Computed values

Crystal  System  Theory  Remark  C_Q (e²qQ/h) of ¹⁷O [MHz]
amorphous In-Ga-Zn-O (In:Ga:Zn = 5:1:3)  O atom (bonded to 2 In and 1 Zn; 2.51 Å from the defect) at interstitial H (charge -1; as H on metal; nearest metals In at 1.8 Å, In at 1.9 Å, Zn at 2.7 Å, Zn at 3.4 Å and In at 3.4 Å)  LAK on r²SCAN geometries  such values missed their lab check; a learned potential made the glass; usually not the lowest form at this charge; includes a lasting rearrangement of the glass  4.74